Simulation summary

Pb<sub>2</sub>ZrTiO<sub>6</sub> (space group R3m, rhombohedral), Mo<sub>Pb</sub> defect, at the 3a Wyckoff position with 9 O nearest neighbours, average distance 2.77 Å / DD-RSH-CAM (remark: this charge state isn't settled) / displacement of the Mo atom from the lattice site (charge +1) 0.99 Å